Calculated properties

| formula | symmetry | theory | result |
|---|---|---|---|
| Sc3NbRu4 | I4/mmm, #139 | DFT (r2SCAN) | single-crystal elastic constant C11 291 GPa; single-crystal elastic constant C12 150 GPa; single-crystal elastic constant C13 99.8 GPa; single-crystal elastic constant C33 325 GPa; single-crystal elastic constant C44 66.4 GPa; single-crystal elastic constant C66 121 GPa |
| terbium disulfide | P2_1/c, #14 | DFT (r2SCAN) | single-crystal elastic constant C46 2.4 GPa |
| MnPa4O10 | I4/m, #87 | DFT (r2SCAN) | single-crystal elastic constant C16 40.4 GPa |
| Ba2MgGa2As4 | C2/m | r²SCAN+rVV10 | single-crystal elastic constant C44 24.5 GPa; single-crystal elastic constant C55 28.3 GPa; single-crystal elastic constant C66 24.3 GPa; single-crystal elastic constant C15 -2.2 GPa; single-crystal elastic constant C25 1.6 GPa; single-crystal elastic constant C35 3.8 GPa |